{"formula": "C", "sg": "Fd-3m", "case": "Mg on C's site next to Si on C's site, charge -1, spin 1/2, about Cs symmetry, nucleus: C with 4 C at 1.55 to 1.58 Å, 2.56 Å from the atom with the most spin, mean of 2 alike", "xc": "PBEsol on HSE06 geometries", "A_iso(¹³C) [MHz]": 17.2, "¹³C anisotropic hyperfine parameter b (A∥ = a + 2b) [MHz]": 1.37, "spin-up minus spin-down electron count in the atom's Voronoi cell [electrons]": 0.012}